r²SCAN run on Ba5Ru2O9Br2 in P6_3/mmc finished: average volume of barium atoms by Bader partitioning = 24.8 Å^3, average volume of ruthenium atoms by Bader partitioning = 9.9 Å^3, average volume of oxygen atoms by Bader partitioning = 14.1 Å^3, average volume of bromine atoms by Bader partitioning = 43.8 Å^3
r2SCAN+rVV10 run on Y6GeBi2Te3 in C2/m finished: average volume of yttrium atoms by Bader partitioning = 17.1 Å^3, average volume of germanium atoms by Bader partitioning = 37.1 Å^3, average volume of bismuth atoms by Bader partitioning = 42.7 Å^3, average volume of tellurium atoms by Bader partitioning = 41.9 Å^3
r2SCAN+rVV10 run on C16H14N2OS in P21 finished: average volume of carbon atoms by Bader partitioning = 9.3 Å^3, average volume of hydrogen atoms by Bader partitioning = 6.3 Å^3, average volume of oxygen atoms by Bader partitioning = 18.0 Å^3, average volume of nitrogen atoms by Bader partitioning = 23.4 Å^3, average volume of sulfur atoms by Bader partitioning = 26.7 Å^3
r2SCAN+rVV10 run on C9H5ClN2OS in P-1 finished: average volume of carbon atoms by Bader partitioning = 9.3 Å^3, average volume of hydrogen atoms by Bader partitioning = 5.9 Å^3, average volume of oxygen atoms by Bader partitioning = 14.3 Å^3, average volume of nitrogen atoms by Bader partitioning = 19.1 Å^3, average volume of sulfur atoms by Bader partitioning = 24.7 Å^3, average volume of chlorine atoms by Bader partitioning = 29.6 Å^3
r²SCAN run on MgPt2In3 in Pmc2_1 finished: average volume of magnesium atoms by Bader partitioning = 6.6 Å^3, average volume of platinum atoms by Bader partitioning = 27.1 Å^3, average volume of indium atoms by Bader partitioning = 19.5 Å^3
r2SCAN+rVV10 run on CdGa2Cl4 in Pbam finished: average volume of cadmium atoms by Bader partitioning = 15.8 Å^3, average volume of gallium atoms by Bader partitioning = 25.7 Å^3, average volume of chlorine atoms by Bader partitioning = 28.4 Å^3
r²SCAN run on CeAu2In in Fm-3m finished: average volume of cerium atoms by Bader partitioning = 19.4 Å^3, average volume of gold atoms by Bader partitioning = 25.1 Å^3, average volume of indium atoms by Bader partitioning = 20.6 Å^3
r²SCAN run on Fe2WAl in Fm-3m finished: average volume of iron atoms by Bader partitioning = 14.1 Å^3, average volume of tungsten atoms by Bader partitioning = 16.6 Å^3, average volume of aluminum atoms by Bader partitioning = 6.2 Å^3